Simulation summary

* GaZnPt2Y (space group I-4m2, #119): r2SCAN meta-GGA first-neighbor distance r(Pt–Ga) 2.57 Å, first-neighbor distance r(Pt–Zn) 2.57 Å, first-neighbor distance r(Y–Pt) 3.06 Å
* BiMn2Sc6 (space group Immm, #71): r2SCAN meta-GGA Mn–Mn nearest-neighbor distance 2.26 Å, first-neighbor distance r(Sc–Mn) 2.66 Å, first-neighbor distance r(Sc–Bi) 3.08 Å
* Ba6Ge2O (space group P21/c, #14): r2SCAN meta-GGA first-neighbor distance r(Ba–O) 2.73 Å, first-neighbor distance r(Ba–Ge) 3.29 Å
* PdNi (space group Cmcm, #63): r2SCAN meta-GGA Ni–Ni nearest-neighbor distance 2.37 Å, first-neighbor distance r(Ni–Pd) 2.57 Å
* InCs3S3 (space group C2/m, #12): r2SCAN+rVV10 first-neighbor distance r(In–S) 2.43 Å, first-neighbor distance r(Cs–S) 3.36 Å
* manganese metal (Mn) (space group I4/mmm, #139): r2SCAN meta-GGA Mn–Mn nearest-neighbor distance 2.69 Å
* RbSrDyCl6 (space group P-31c): r2SCAN+rVV10 first-neighbor distance r(Dy–Cl) 2.64 Å, first-neighbor distance r(Sr–Cl) 2.88 Å, first-neighbor distance r(Rb–Cl) 3.24 Å
* Sr2Pd4GeSi3 (space group P-4m2): r2SCAN meta-GGA first-neighbor distance r(Pd–Si) 2.48 Å, first-neighbor distance r(Pd–Ge) 2.53 Å, first-neighbor distance r(Sr–Pd) 3.28 Å
* Ga5Y (space group Cmmm, #65): r2SCAN meta-GGA Ga–Ga nearest-neighbor distance 2.65 Å, first-neighbor distance r(Y–Ga) 3.04 Å
* Ni(NH3)4(SCN)2 (space group C2/m, #12): r2SCAN+rVV10 first-neighbor distance r(N–H) 1.02 Å, first-neighbor distance r(C–N) 1.17 Å, first-neighbor distance r(C–S) 1.63 Å, first-neighbor distance r(Ni–N) 2.04 Å
* CuScGe (space group P63/mmc, #194): r2SCAN meta-GGA first-neighbor distance r(Cu–Ge) 2.37 Å, first-neighbor distance r(Sc–Cu) 2.91 Å
* RbAgMoCl6 (space group P312): r2SCAN+U+rVV10 first-neighbor distance r(Mo–Cl) 2.41 Å, first-neighbor distance r(Ag–Cl) 2.72 Å, first-neighbor distance r(Rb–Cl) 3.22 Å